{"formula": "Mg2YGa4 intermetallic", "sg": "C2/c", "case": "(001) facet, 14.4 Å thin film", "xc": "r2SCAN", "workfunction [eV]": 3.8}
{"formula": "La2 P1 Te1(11-20) surface", "sg": "R3m", "case": "17.0 Å thin film", "xc": "PBEsol", "workfunction [eV]": 2.8}
{"formula": "CoCu3Sn6 intermetallic", "sg": "P21/c", "case": "(001) facet, 4.6 Å thin film", "xc": "HSE06", "workfunction [eV]": 4.4}
{"formula": "CaAuInGa intermetallic", "sg": "Cmc21", "case": "(110) facet, 8.3 Å thin film", "xc": "PBEsol", "workfunction [eV]": 3.1}
{"formula": "γ-ZrH(101) surface", "sg": "P42/mmc", "case": "10.8 Å thin film", "xc": "PBEsol", "workfunction [eV]": 4.0}
{"formula": "Ca3ZnAl3Sn2", "sg": "P-62m", "case": "(10-10) surface, 12.6 Å film", "xc": "PBEsol", "workfunction [eV]": 3.1}
{"formula": "VO2 (vanadium oxide)", "sg": "P-1", "case": "(010) facet, 10.0 Å thin film", "xc": "r2SCAN", "workfunction [eV]": 5.2, "experiment": "VO2 (P21/c): work function = 4.81 eV"}
{"formula": "PdAuIn2 intermetallic", "sg": "P4/mmm", "case": "(110) facet, 9.4 Å thin film", "xc": "r2SCAN+SOC", "remark": "doubtful: the k-mesh, or the interpolation on it, may be too coarse", "workfunction [eV]": 4.5}
{"formula": "TaW6 intermetallic", "case": "(10-10) film, slab thickness ca. 10 Å, Miller indices {541} referred to the underlying cubic lattice", "xc": "r2SCAN", "workfunction [eV]": 4.6}
{"formula": "UCoAs2 (uranium cobalt arsenide)", "sg": "P4/nmm", "case": "(100) facet, 3.9 Å thin film", "xc": "PBEsol", "workfunction [eV]": 4.7}
{"formula": "Sr4Mg3Ag intermetallic", "sg": "P4/mmm", "case": "(110) facet, 8.6 Å thin film", "xc": "HISS", "workfunction [eV]": 2.8}
{"formula": "LaPd2Ga intermetallic", "sg": "P63/mmc", "case": "(10-10) facet, 11.4 Å thin film", "xc": "HSE06", "workfunction [eV]": 3.3}
{"formula": "Sr3AuIn3Ge2 (strontium gold indium germanide)", "sg": "P-62m", "case": "(10-10) facet, 13.0 Å thin film", "xc": "BLYP", "workfunction [eV]": 1.9}
{"formula": "Ir4Pt5 intermetallic", "sg": "I4/mmm", "case": "(100) facet, 4.1 Å thin film", "xc": "PBEsol", "workfunction [eV]": 5.4}
{"formula": "FeAlGe", "sg": "P4/nmm", "case": "(001) surface, 16.4 Å film", "xc": "rev-vdW-DF2", "workfunction [eV]": 4.2}
{"formula": "ScAuSn", "sg": "P63mc", "case": "(10-10) surface, 15.7 Å film", "xc": "GAM", "workfunction [eV]": 4.4}